compound, symmetry, system, theory, remark, result
InPd, "Pm-3m, cubic", (111)-plane biaxial strain: -1.5%, DFT-r2SCAN, -, volume 17 Å³/atom
Fe3MnC4, "Pmm2, orthorhombic", -, PET-OMat-S (machine-learned potential), without LO-TO splitting, highest zone-center phonon 691 cm-1
alpha-B, -, (11-20)-plane biaxial strain: +1.6%, DFT-HSE06, -, strain normal to the (11-20) plane -0.435 %
HgGeTe, "C2/m, monoclinic", at 0.5 GPa, DFT-PBEsol, -, lattice constant a 19.22 Å; lattice constant b 4.018 Å; lattice constant c 4.375 Å; density 7.879 g/cm³; mean distance to the nearest neighbour 2.829 Å; shortest distance from Hg to its first shell of neighbours 2.903 Å